Calculated properties

| Compound | Space group | Method | Static relative permittivity |
|---|---|---|---|
| TlAg₂InCl₆ | No. 148 | GGA-PBEsol | 10.0 |